DFT results

r2SCAN+rVV10 gives a ferroelectric o-phase (Pca21) Hf0.5Zr0.5O2 (001) layer between two grounded Mo (110) contacts (8-cation-plane ordered-alloy film, bcc Mo electrodes strained to the film's in-plane lattice, abrupt monodomain model, P referenced to cubic fluorite, P pointing up (bottom to top), one O interstitial between cation planes 5 and 6 counted from the bottom, 1 per 79 Å², charge-neutral supercell, layers numbered from the interface P points away from) (remark: not checked against measurements; the added atom left the layer that it was put in; the defect may be spread over several sites) a layer-resolved defect-induced band shift vs. E_F (cation layer 7) of 0.52 eV and a layer-resolved defect-induced band shift vs. E_F (cation layer 8) of 0.16 eV.